crystal	space group	case	functional	remark	result
Zn3S2Se	No. 156	P3m1-ordered, unlike-pair fraction 17%	DFT (PBEsol)	-	total energy minus that of the P3m1 configuration in which 33% of pairs are unlike -0.149 meV per atom
ordered Hf0.25Ti0.75Si2	No. 38	+2.25% shear deformation between [100] and [010]	r2SCAN meta-GGA	-	density of states within about 0.4 eV of the Fermi energy 0.260 states/eV per atom; energy difference ΔE with respect to the unstrained lattice 3.233 meV per atom; shear stress component 3.108 GPa
ordered Ga0.5Al0.5P0.5As0.5	No. 156	under biaxial strain of +0.5% in the (0001) plane	DFT (PBEsol)	-	strain perpendicular to the (0001) plane -0.224 %
hcp hafnium	No. 194	under biaxial strain of -0.75% in the (10-10) plane	DFT (PBEsol)	without LO-TO splitting	ω_max(Γ) 113 cm⁻¹